compound & space group & case & functional & remark & result \\
\hline
4H-SiC & P63mc & Cl on C's site next to interstitial F, in its lowest form at each charge & HSE06 & not checked against measurements & minimum principal component of the elastic dipole tensor, charge state +1, Fermi level at the valence band maximum (positive for expansion) 22.7 eV; second-largest principal value of the elastic dipole tensor P_ij at q = +1 with the Fermi level at the valence band edge (positive sign for expansion) 27.3 eV; highest elastic dipole principal value for the defect with charge +1, Fermi level at the top of the valence band (expansion positive) 32.3 eV \\
beta-Si3N4 & - & Au dopant on a Si site (Au(Si)), global-minimum configuration found for each charge state & r2SCAN & not checked against measurements & minimum principal component of the elastic dipole tensor, charge state -3, Fermi level at the valence band maximum (positive for expansion) 12.9 eV; second-largest principal value of the elastic dipole tensor P_ij at q = -3 with the Fermi level at the valence band edge (positive sign for expansion) 23.8 eV; highest elastic dipole principal value for the defect with charge -3, Fermi level at the top of the valence band (expansion positive) 29.3 eV \\
wurtzite GaN & P63mc & interstitial H next to interstitial H, in its lowest form at each charge & DD-r2SCAN & not checked against measurements & lowest principal value of the force dipole tensor at defect charge q = 0 (positive when it dilates the crystal) 5.3 eV; middle principal value of the elastic dipole tensor P_ij at q = 0 (positive = expands the crystal) 6.8 eV; highest principal component of the elastic dipole tensor, P_max (charge state 0, positive for expansion of the host) 6.8 eV \\
orthorhombic HfO2 & Pca21 & Mg–H defect pair (Mg(Hf)–H(i)), global-minimum configuration found for each charge state & DD-r2SCAN & the pair may not be bound; not checked against measurements & minimum principal component of the elastic dipole tensor, charge state -3, Fermi level at the valence band maximum (positive for expansion) 1.1 eV; second-largest principal value of the elastic dipole tensor P_ij at q = -3 with the Fermi level at the valence band edge (positive sign for expansion) 12.9 eV; highest elastic dipole principal value for the defect with charge -3, Fermi level at the top of the valence band (expansion positive) 16.0 eV \\
theta-Al2O3 & - & F–vacancy defect pair (F(O)–V(Al)), global-minimum configuration found for each charge state & DD-r2SCAN & not checked against measurements & minimum principal component of the elastic dipole tensor, charge state -2, Fermi level at the valence band maximum (positive for expansion) -21.9 eV; second-largest principal value of the elastic dipole tensor P_ij at q = -2 with the Fermi level at the valence band edge (positive sign for expansion) 1.7 eV; highest elastic dipole principal value for the defect with charge -2, Fermi level at the top of the valence band (expansion positive) 8.9 eV \\
Nb & Im-3m & Cu on Nb's site next to a vacancy of Nb, in the lowest form on its migration path & r2SCAN & the same calculation in PBEsol missed its lab check & algebraically smallest eigenvalue of P_ij, the elastic dipole tensor (positive if the crystal expands) -16.2 eV; median of the three elastic dipole tensor eigenvalues (positive when the crystal tends to expand) -16.2 eV; largest principal value of the elastic dipole tensor (positive for lattice expansion) -13.7 eV \\
beta-Ga2O3 & - & W dopant on a Ga site (W(Ga)), global-minimum configuration found for each charge state & HSE06 & not checked against measurements & minimum principal component of the elastic dipole tensor, charge state +3, Fermi level at the valence band maximum (positive for expansion) 3.7 eV; second-largest principal value of the elastic dipole tensor P_ij at q = +3 with the Fermi level at the valence band edge (positive sign for expansion) 10.7 eV; highest elastic dipole principal value for the defect with charge +3, Fermi level at the top of the valence band (expansion positive) 11.1 eV \\
monoclinic ZrO2 & P21/c & C–vacancy defect pair (C(O)–V(O)), global-minimum configuration found for each charge state & DD-r2SCAN & the supercell may bias an open shell's anisotropy; not checked against measurements & minimum principal component of the elastic dipole tensor, charge state -1, Fermi level at the valence band maximum (positive for expansion) 4.1 eV; second-largest principal value of the elastic dipole tensor P_ij at q = -1 with the Fermi level at the valence band edge (positive sign for expansion) 5.7 eV; highest elastic dipole principal value for the defect with charge -1, Fermi level at the top of the valence band (expansion positive) 10.6 eV \\
cubic MgO & Fm-3m & S dopant on an O site (S(O)), global-minimum configuration found for each charge state & DD-r2SCAN & the supercell may bias an open shell's anisotropy; not checked against measurements & minimum principal component of the elastic dipole tensor, charge state +1, Fermi level at the valence band maximum (positive for expansion) 12.7 eV; second-largest principal value of the elastic dipole tensor P_ij at q = +1 with the Fermi level at the valence band edge (positive sign for expansion) 18.1 eV; highest elastic dipole principal value for the defect with charge +1, Fermi level at the top of the valence band (expansion positive) 22.9 eV \\
monoclinic ZnGaInO4 & P2/m & Li–Li defect pair (Li(Zn)–Li(Zn)), ordered cations, ground-state configuration in each charge state & DD-r2SCAN & the supercell may bias an open shell's anisotropy; not checked against measurements & minimum principal component of the elastic dipole tensor, charge state -1, Fermi level at the valence band maximum (positive for expansion) -6.2 eV; second-largest principal value of the elastic dipole tensor P_ij at q = -1 with the Fermi level at the valence band edge (positive sign for expansion) -3.2 eV; highest elastic dipole principal value for the defect with charge -1, Fermi level at the top of the valence band (expansion positive) -2.7 eV \\
rutile GeO2 & P42/mnm & As on Ge's site next to F on O's site, in its lowest form at each charge & HSE06 & not checked against measurements & lowest principal value of the force dipole tensor at defect charge q = 0 (positive when it dilates the crystal) 14.7 eV; middle principal value of the elastic dipole tensor P_ij at q = 0 (positive = expands the crystal) 15.9 eV; highest principal component of the elastic dipole tensor, P_max (charge state 0, positive for expansion of the host) 22.2 eV \\
α-quartz SiO2 & P3221 & C–F defect pair (C(Si)–F(O)), global-minimum configuration found for each charge state & r2SCAN & not checked against measurements & minimum principal component of the elastic dipole tensor, charge state +1, Fermi level at the valence band maximum (positive for expansion) -7.1 eV; second-largest principal value of the elastic dipole tensor P_ij at q = +1 with the Fermi level at the valence band edge (positive sign for expansion) -5.8 eV; highest elastic dipole principal value for the defect with charge +1, Fermi level at the top of the valence band (expansion positive) 1.7 eV \\
wurtzite ZnO & - & N–vacancy defect pair (N(O)–V(O)), global-minimum configuration found for each charge state & HSE06 & not checked against measurements & minimum principal component of the elastic dipole tensor, charge state -1, Fermi level at the valence band maximum (positive for expansion) -6.8 eV; second-largest principal value of the elastic dipole tensor P_ij at q = -1 with the Fermi level at the valence band edge (positive sign for expansion) -6.2 eV; highest elastic dipole principal value for the defect with charge -1, Fermi level at the top of the valence band (expansion positive) -4.2 eV \\
cubic Y2O3 & Ia-3 & Si on Y's site next to interstitial H, in its lowest form at each charge & HSE06 & not checked against measurements & minimum principal component of the elastic dipole tensor, charge state +2, Fermi level at the valence band maximum (positive for expansion) -11.2 eV; second-largest principal value of the elastic dipole tensor P_ij at q = +2 with the Fermi level at the valence band edge (positive sign for expansion) -8.1 eV; highest elastic dipole principal value for the defect with charge +2, Fermi level at the top of the valence band (expansion positive) -5.1 eV \\
alpha-Ti & P63/mmc & S substitutional (S(Ti)) & PBEsol & this method missed its lab check & algebraically smallest eigenvalue of P_ij, the elastic dipole tensor (positive if the crystal expands) -14.4 eV; median of the three elastic dipole tensor eigenvalues (positive when the crystal tends to expand) -10.1 eV; largest principal value of the elastic dipole tensor (positive for lattice expansion) 7.2 eV \\
ZB GaAs & - & O–H defect pair (O(As)–H(i)), global-minimum configuration found for each charge state & HSE06 & - & minimum principal component of the elastic dipole tensor, charge state +2, Fermi level at the valence band maximum (positive for expansion) -0.7 eV; second-largest principal value of the elastic dipole tensor P_ij at q = +2 with the Fermi level at the valence band edge (positive sign for expansion) 6.9 eV; highest elastic dipole principal value for the defect with charge +2, Fermi level at the top of the valence band (expansion positive) 7.6 eV \\
c-Si & - & Ga–vacancy pair (Ga(Si)–V(Si)), ground-state configuration along the migration path & HSE06 & the same calculation in r2SCAN missed its lab check & minimum principal component of the elastic dipole tensor, charge state -1, Fermi level at the valence band maximum (positive for expansion) -9.7 eV; second-largest principal value of the elastic dipole tensor P_ij at q = -1 with the Fermi level at the valence band edge (positive sign for expansion) -2.8 eV; highest elastic dipole principal value for the defect with charge -1, Fermi level at the top of the valence band (expansion positive) -2.8 eV \\
fluorite-type CoSi2 & Fm-3m & Re–vacancy defect pair (Re(Co)–V(Co)), ground-state configuration along the migration path & RPBE & not checked against measurements & algebraically smallest eigenvalue of P_ij, the elastic dipole tensor (positive if the crystal expands) -1.5 eV; median of the three elastic dipole tensor eigenvalues (positive when the crystal tends to expand) 2.8 eV; largest principal value of the elastic dipole tensor (positive for lattice expansion) 7.3 eV \\
zinc-blende AlAs & F-43m & Co dopant on an Al site (Co(Al)), global-minimum configuration found for each charge state & HSE06 & not checked against measurements & lowest principal value of the force dipole tensor at defect charge q = 0 (positive when it dilates the crystal) -4.9 eV; middle principal value of the elastic dipole tensor P_ij at q = 0 (positive = expands the crystal) 1.4 eV; highest principal component of the elastic dipole tensor, P_max (charge state 0, positive for expansion of the host) 1.4 eV \\
HfZrO4 & Pc & interstitial He, an ordered alloy, in the lowest form on its migration path & r2SCAN & a rival form or path lies close; not checked against measurements & lowest principal value of the force dipole tensor at defect charge q = 0 (positive when it dilates the crystal) 4.2 eV; middle principal value of the elastic dipole tensor P_ij at q = 0 (positive = expands the crystal) 5.8 eV; highest principal component of the elastic dipole tensor, P_max (charge state 0, positive for expansion of the host) 7.6 eV \\
CuAu-type In0.5Ga0.5As & - & As self-interstitial (As(i)), ordered phase of the alloy, minimum-energy defect configuration at each q & r2SCAN & not checked against measurements & minimum principal component of the elastic dipole tensor, charge state +1, Fermi level at the valence band maximum (positive for expansion) 6.5 eV; second-largest principal value of the elastic dipole tensor P_ij at q = +1 with the Fermi level at the valence band edge (positive sign for expansion) 10.9 eV; highest elastic dipole principal value for the defect with charge +1, Fermi level at the top of the valence band (expansion positive) 20.7 eV \\
cubic BAs & F-43m & vacancy of As, in its lowest form at each charge & r2SCAN & the same atoms are lower as another defect; the spin is unsure; not checked against measurements & minimum principal component of the elastic dipole tensor, charge state -1, Fermi level at the valence band maximum (positive for expansion) -5.1 eV; second-largest principal value of the elastic dipole tensor P_ij at q = -1 with the Fermi level at the valence band edge (positive sign for expansion) -0.8 eV; highest elastic dipole principal value for the defect with charge -1, Fermi level at the top of the valence band (expansion positive) -0.8 eV \\
wurtzite AlN & P63mc & B–Ge defect pair (B(Al)–Ge(Al)), global-minimum configuration found for each charge state & r2SCAN & not checked against measurements & minimum principal component of the elastic dipole tensor, charge state +1, Fermi level at the valence band maximum (positive for expansion) -16.8 eV; second-largest principal value of the elastic dipole tensor P_ij at q = +1 with the Fermi level at the valence band edge (positive sign for expansion) -15.5 eV; highest elastic dipole principal value for the defect with charge +1, Fermi level at the top of the valence band (expansion positive) -5.4 eV \\
zinc-blende Si0.5Ge0.5 & - & P–P defect pair (P(Ge)–P(Si)), ordered phase of the alloy, minimum-energy defect configuration at each q & HSE06 & not checked against measurements & minimum principal component of the elastic dipole tensor, charge state +1, Fermi level at the valence band maximum (positive for expansion) -5.3 eV; second-largest principal value of the elastic dipole tensor P_ij at q = +1 with the Fermi level at the valence band edge (positive sign for expansion) -5.3 eV; highest elastic dipole principal value for the defect with charge +1, Fermi level at the top of the valence band (expansion positive) 5.5 eV \\